Computed values

## ABC-type thermal ALD process EtCpRu(DMPD) → O2 → H2 for Ru on Ru(10-15), doses: 10 Pa for 2 s then 100 Pa for 10 s then 100 Pa for 10 s, with 5 s purges, dmpd: 2,4-dimethylpentadienyl
a mean-field microkinetic model on rev-vdW-DF2 (worse than guessing on published processes) results
remark: this model missed its lab check; every site acts as a step edge in the model; the precursor already loosens a ligand as it lands; the model has no sink for the precursor's carbon, so any that stays limits growth; no growth of Ru; that may be false, as this functional puts deposition too far uphill
net number of Ru atoms deposited per unit area per cycle at 100 °C: 0.00 atoms/nm²